{"formula": "Mn2Fe3Pt2Ni3", "sg": "P4mm", "case": "(110) surface, 7.3 Å film", "xc": "r2SCAN", "remark": "not the ground state", "density of states within about 0.2 eV of the Fermi level [states/eV per atom]": 0.623, "spin polarisation near the Fermi level [%]": -56.08, "largest spin moment on one atom [μB]": 4.454}
{"formula": "ordered In0.5Al0.5I2", "sg": "#11", "case": "neutral I vacancy (site 4 of 6), 24-atom cell", "xc": "r2SCAN+rVV10", "mean outward shift of the defect site's first shell of neighbours [Å]": -0.189, "largest shift of a host atom [Å]": 0.255}